Calculated properties

[TASK on r2SCAN geometries] AlSb (F-43m) with C on 3.12% of the Al sites (5.4×10²⁰ cm⁻³), periodic array of neutral dopants, at the undoped r2SCAN+rVV10 lattice, no spin-orbit coupling (remark: not checked against measurements): calculated average energy above E_v of the dopant-induced gap band in the minority-spin channel = 1.08 eV, calculated lower edge of the spin-down (minority) in-gap impurity band relative to E_V = 0.75 eV, calculated minority-spin in-gap impurity band maximum above the valence band edge = 1.16 eV, filling fraction of the minority-spin dopant-induced band in the bandgap = 8 %, degree of localisation on C of the minority-spin impurity band in the gap = 17 %, combined contribution of the sites adjacent to the C dopant to the spin-minority defect band in the gap = 50 %
[r2SCAN ΔSCF on r2SCAN+rVV10 geometries] pristine Co(0001), surface Co atom (bonded to 9 Co, and to C of the adsorbate; 0.1 Å above the adsorbate-free surface's top heavy atom; one of 5 alike) beside the adsorbed product of the step ZnEt* → Zn* + Et* (earlier: ZnEt2 dissociates at its bond to Et), surface coverage 1.19 nm⁻² (remark: its lab check passed, but had no case like this; its calibration, in a metal, may not carry over; the product may have lower forms; about the mean of a spin-split line): Co 2p3/2 core-level binding energy (CLBE, Fermi-level reference, aligned to one measured peak) = 778.35 eV
[PBE0-D3(BJ)/SMD//B3LYP-D4] aqueous reaction between SiF3(Ge(GeH3)3) and H2O yielding SiF3(OH) plus GeH(GeH3)3, 1 M undissociated species in pure water, implicit solvent only (remark: checked against only a few measurements): free-energy change ΔG from reactants to products at 25 °C = -74.9 kJ/mol
[rev-vdW-DF2] BH2 adsorbed on Mo(110) precovered with 6.2 I per nm², 1.12 nm² cell (remark: this method missed its lab check on clean surfaces): formation energy (reference species: BH3(g), H2(g)) = -1.77 eV, adsorption energy relative to that on the clean surface (positive = destabilized) = 0.70 eV
[PBEsol on rescaled r2SCAN geometries] cobalt monosilicide (CoSi) (P213), free-standing (110) slab, 0.62 nm thick,, 12 atomic planes, Si termination top and bottom (cut 0.58 Å above the next Co/Si plane), top face with an ordered H layer of 3.7 nm⁻², 300 K, I ∥ [001] (remark: not checked against measurements; functionals differ widely on its moments): ballistic conductance normalised to width = 2.97 G₀/nm, Sharvin conductance per unit area = 0.371 ×10¹⁵ S/m², area-normalized ballistic conductance relative to bulk = 4.91, conductivity relative to bulk at the same constant relaxation time = 4.65, majority-spin fraction of the ballistic conductance = 51 %, ballistic conductance relative to the clean film along the same crystal direction = 0.772
[LAK on r2SCAN geometries] amorphous GaZnO_x (Ga/Zn = 1/2), Zn atom (bonded to 4 O; 2.89 Å from the defect) at interstitial H (charge -1; as H on metal; nearest metals Zn at 1.6 Å, Zn at 2.0 Å, Zn at 2.7 Å, Zn at 2.9 Å and Zn at 3.0 Å) (remark: such values missed their lab check; a learned potential made the glass; usually not the lowest form at this charge; includes a lasting rearrangement of the glass): ⁶⁷Zn quadrupole coupling constant (C_Q) = 23.2 MHz
[HSE] an O vacancy near the interface of SiO2 on GaN(1-100), 1.5 Å into the amorphous SiO2 from interface 1, at a site bonded to 2 Si (remark: one site in one model; one charge is only metastable; the defect moves or rebonds away from this site; a nearby site is lower; a lower state of another sort isn't counted; this method missed its lab check): thermodynamic charge transition level ε(+2/+1) referenced to the GaN valence band maximum = 4.26 eV, (+2/+1) charge transition level below the CBM of GaN = -1.05 eV, thermodynamic transition level ε(+2/+1) relative to the valence band maximum of amorphous SiO2 = 5.20 eV, E_CBM(a-SiO2) − ε(+2/+1) = 2.27 eV
[r²SCAN] 3C-SiC (F-43m) containing 1.5×10²¹ cm⁻³ of substitutional Mg_Si (3.12% of the Si sublattice), non-SOC calculation, ordered array of neutral impurities, host at its undoped r2SCAN lattice constants (remark: not checked against measurements; its carriers are neither clearly free nor bound; the valence band edge is ill-defined): calculated lowest min.-spin in-gap IB mean energy, E − E_VBM = 0.13 eV, calculated bottom of the lowest-lying minority-spin impurity band within the bandgap, relative to the VBM = -0.08 eV, calculated lowest spin-minority gap impurity band, upper edge above the VBM = 0.60 eV, electron filling of the lowest-energy minority-spin impurity band in the bandgap = 93 %, share on Mg of the lowest minority-spin impurity band in the gap = 6 %, contribution from atoms neighbouring the Mg impurity to the lowest-lying minority-spin defect band in the gap = 48 %